{"compound": "Fe8N7", "space_group": "R-3m, no. 166", "method": "DFT (r2SCAN)", "ρ [g/cc]": 5.55, "E_compound − E_competing phases [meV per atom]": 81, "E_coh [eV per atom]": 4.78, "Fermi-level density of states [per eV per atom]": 0.32}
{"compound": "monoclinic ruthenium tetraphosphide", "method": "DFT (r2SCAN)", "ρ [g/cc]": 4.82, "E_compound − E_competing phases [meV per atom]": 17, "E_coh [eV per atom]": 4.48, "observed": "density 4.86 g/cm³ (r (CdP4 type), 298 K, X-ray density)"}
{"compound": "Na2CdS2", "space_group": "P21/c, no. 14", "method": "r2SCAN+rVV10", "ρ [g/cc]": 3.17, "E_compound − E_competing phases [meV per atom]": 59, "E_coh [eV per atom]": 3.00}
{"compound": "Li2CuBN2", "space_group": "P42/mnm, no. 136", "method": "DFT (r2SCAN)", "ρ [g/cc]": 3.32, "E_compound − E_competing phases [meV per atom]": 141, "E_coh [eV per atom]": 4.46}
{"compound": "BaUTiO6", "space_group": "P4/nmm", "method": "r2SCAN+U", "ρ [g/cc]": 6.19, "E_compound − E_competing phases [meV per atom]": 84}
{"compound": "Mn3Fe2O2F8", "space_group": "Pnnm", "method": "r2SCAN+U", "ρ [g/cc]": 4.18, "E_compound − E_competing phases [meV per atom]": 14}
{"compound": "murdochite-type Ni6MnO8", "space_group": "Fm-3m, no. 225", "method": "r2SCAN+U", "ρ [g/cc]": 6.14, "E_compound − E_competing phases [meV per atom]": 1}
{"compound": "Mg2BN2(N3)", "space_group": "R-3m, no. 166", "method": "DFT (r2SCAN)", "ρ [g/cc]": 2.28, "E_compound − E_competing phases [meV per atom]": 127, "E_coh [eV per atom]": 4.80}
{"compound": "Ba2Mn3P2O2", "space_group": "I4/mmm, no. 139", "method": "r2SCAN+rVV10", "ρ [g/cc]": 5.36, "E_compound − E_competing phases [meV per atom]": -1, "E_coh [eV per atom]": 4.77, "Fermi-level density of states [per eV per atom]": 0.30}
{"compound": "Hf6PtAl2", "space_group": "P-62m", "method": "DFT (r2SCAN)", "ρ [g/cc]": 12.09, "E_compound − E_competing phases [meV per atom]": -7, "E_coh [eV per atom]": 6.19, "Fermi-level density of states [per eV per atom]": 0.70}
{"compound": "L12 FePt3", "space_group": "Pm-3m", "method": "DFT (r2SCAN)", "ρ [g/cc]": 18.17, "Fermi-level density of states [per eV per atom]": 0.72, "observed": "density 18.42 g/cm³ (isoferroplatinum, calculated from X-ray cell)"}
{"compound": "Mg3In", "space_group": "P63/mmc, no. 194", "method": "DFT (r2SCAN)", "ρ [g/cc]": 3.51, "E_compound − E_competing phases [meV per atom]": -6, "E_coh [eV per atom]": 1.99, "Fermi-level density of states [per eV per atom]": 0.43}
{"compound": "alpha-lithium metaborate", "method": "DFT (r2SCAN)", "ρ [g/cc]": 2.23, "E_compound − E_competing phases [meV per atom]": 38, "E_coh [eV per atom]": 5.89, "observed": "density 2.18 g/cm³"}
{"compound": "AuCu3-type YTl3", "space_group": "Pm-3m", "method": "DFT (r2SCAN)", "ρ [g/cc]": 11.01, "E_compound − E_competing phases [meV per atom]": -22, "E_coh [eV per atom]": 2.89, "Fermi-level density of states [per eV per atom]": 0.49}
{"compound": "Sr2AuSi3", "space_group": "Fmmm, no. 69", "system": "no spin", "method": "DFT (r2SCAN)", "ρ [g/cc]": 5.36, "E_coh [eV per atom]": 4.19, "Fermi-level density of states [per eV per atom]": 0.11}
{"compound": "K2C3O7", "space_group": "C2", "method": "DFT (r2SCAN)", "ρ [g/cc]": 2.02, "E_compound − E_competing phases [meV per atom]": 44, "E_coh [eV per atom]": 5.30}